Simulation summary

According to r2SCAN, SrNi12Si6 (R-3m) has a plasma frequency of 2.85 eV, a square root of the mean-square Fermi velocity of 2.71 ×10⁵ m/s, a bulk resistivity × electron mean free path of 17.7 ×10⁻¹⁶ Ω m², a smallest intraband plasma frequency of 2.69 eV, a largest principal plasma frequency of 3.16 eV and a ρλ product along the best axis of 15.1 ×10⁻¹⁶ Ω m².